W(110) (clean surface), reaction Hf(MeCp)2Me2 → Hf(MeCp)Me2* + MeCp* (Hf(MeCp)2Me2 = dimethylbis(methylcyclopentadienyl)hafnium) at a full inhibitor layer of acetic acid (bound by AcOH → C2H3O2* + ½ H2; 7.4 per nm²), lateral cell area 1.48 nm², under 10 Pa of gas by transition-state theory on r2SCAN+rVV10 (remark: not checked against measurements; a surface atom is drawn up, over an unknown barrier; from a constrained structure, not a true saddle; the inhibitors move aside, over an unknown barrier; with estimated vibrations) -> log10 of the prefactor of the reaction from the adsorbed state in s⁻¹ (250 °C) 11.3, log10 of the rate constant of the reaction from the adsorbed state in s⁻¹ (250 °C) -80.1